r2SCAN+rVV10 gives Mg3CdTe4 (P-43m) (temperature: 300) a phonon thermal conductivity along the c axis at 300 K from r2SCAN Boltzmann transport calculations of 6.62 W/m·K.

r²SCAN gives Th3PN3 (R3m, No. 160) (temperature: 300) a phonon thermal conductivity along the c axis at 300 K from r2SCAN Boltzmann transport calculations of 5.58 W/m·K.

r2SCAN+rVV10 predicts that Al2CS (R-3m, No. 166) (temperature: 300) has a phonon thermal conductivity along the c axis at 300 K from r2SCAN Boltzmann transport calculations of 4.53 W/m·K.

r2SCAN+rVV10 predicts that CdMg2Te3 (Imm2, No. 44) (temperature: 300) has a phonon thermal conductivity along the c axis at 300 K from r2SCAN Boltzmann transport calculations of 5.02 W/m·K.

r²SCAN gives Sr3P4 (Fdd2, No. 43) (temperature: 300) a phonon thermal conductivity along the c axis at 300 K from r2SCAN Boltzmann transport calculations of 2.57 W/m·K.

r²SCAN gives PdSr2O3 (C2/c, No. 15) (temperature: 300, grain: 20) a phonon thermal conductivity along the c axis at 300 K from r2SCAN Boltzmann transport calculations of 2.29 W/m·K.

r2SCAN+rVV10 gives ZnMg3Te4 (P-43m, No. 215) (temperature: 300, grain: 1000) a phonon thermal conductivity along the c axis at 300 K from r2SCAN Boltzmann transport calculations of 11.03 W/m·K.

r2SCAN+rVV10 gives Mg4ZnSe5 (I-4) (temperature: 300) a phonon thermal conductivity along the c axis at 300 K from r2SCAN Boltzmann transport calculations of 13.58 W/m·K.

r²SCAN predicts that BeCdSe2 (I-42d, No. 122) (temperature: 300) has a phonon thermal conductivity along the c axis at 300 K from r2SCAN Boltzmann transport calculations of 6.29 W/m·K.

r²SCAN predicts that AlGa3N4 (Pmn2_1, No. 31) (temperature: 300) has a phonon thermal conductivity along the c axis at 300 K from r2SCAN Boltzmann transport calculations of 134.25 W/m·K.

r²SCAN gives Al2SiTe (Pna21) (temperature: 300) a phonon thermal conductivity along the c axis at 300 K from r2SCAN Boltzmann transport calculations of 11.35 W/m·K.

r²SCAN predicts that Be5Te3Se2 (C2, No. 5) (temperature: 300) has a phonon thermal conductivity along the c axis at 300 K from r2SCAN Boltzmann transport calculations of 35.81 W/m·K and a lattice thermal conductivity enhancement on isotopic purification at 300 K (r2SCAN) of 41.64 %.

r²SCAN predicts that MoMg3O6 (R-3, No. 148) (temperature: 300) has a phonon thermal conductivity along the c axis at 300 K from r2SCAN Boltzmann transport calculations of 3.06 W/m·K.

r²SCAN predicts that Mg3TeSe2 (Cmc2_1, No. 36) (temperature: 300) has a phonon thermal conductivity along the c axis at 300 K from r2SCAN Boltzmann transport calculations of 11.02 W/m·K.

r²SCAN predicts that MgGeTeO6 (P4_2nm, No. 102) (temperature: 300) has a phonon thermal conductivity along the c axis at 300 K from r2SCAN Boltzmann transport calculations of 26.14 W/m·K.

r²SCAN predicts that Zn2SrO3 (Cmc2_1, No. 36) (temperature: 300) has a phonon thermal conductivity along the c axis at 300 K from r2SCAN Boltzmann transport calculations of 5.22 W/m·K.